DFT results

We ran r2SCAN+rVV10 on a tantalum interstitial defect in BiSbTe3 [P2/m, monoclinic] (an ordered alloy) (remark: this charge state isn't settled) and found that its Q_Bader(Ta), q = +5 is 1.50 e, its Q_Bader(Ta), q = +3 is 1.37 e, its Q_Bader(Ta), q = +2 is 1.29 e, its Q_Bader(Ta), q = +1 is 1.20 e and its Q_Bader(Ta), q = -1 is 1.07 e.
We ran r2SCAN on tantalum incorporated on the aluminum sublattice in Al3InAs4 [P-43m, cubic] (an ordered alloy) and found that its Q_Bader(Ta), q = +2 is 1.61 e, its Q_Bader(Ta), q = +1 is 1.47 e and its Q_Bader(Ta), q = 0 is 1.29 e.